Simulation summary

Q: What does hybrid DFT (HSE06) give for a (110) film of Ba3Ga2 (about 12 Å thick, with Ca for the outermost Ba)?
A: The work function is 2.49 eV.

Q: What does MS1 give for the (100) surface of Ta4CS5 in C2/m (21.9 Å film) (remark: doubtful)?
A: The work function is 4.06 eV.

Task: estimate the DFT-LDA result for the (110) surface of AuMgPdZn in F-43m (film 13.3 angstroms in thickness).
Answer: work function 4.64 eV

Task: estimate the DFT (PBEsol) result for the (100) surface of HfPtZn in Cmcm (film 6.5 angstroms in thickness).
Answer: work function 4.57 eV

Task: estimate the hybrid DFT (HSE06) result for the (0001) surface of In2Se in P63/mmc (22.5 Å film) (remark: doubtful: this k-mesh is coarse for a metal).
Answer: work function 3.42 eV

Q: What does DFT-LDA give for the (100) surface of CuIn2PSe2 in I-4m2 (film 6.2 angstroms in thickness)?
A: The work function is 4.85 eV.

Task: estimate the mTASK result for the (100) surface of BaFeRhAs2 in I-4m2 (7.9 Å film).
Answer: work function 3.06 eV

Q: What does BEEF-vdW give for a 2D slab of S6Sn2Ta in C2/m (N = 2 layers)?
A: The work function is 5.76 eV.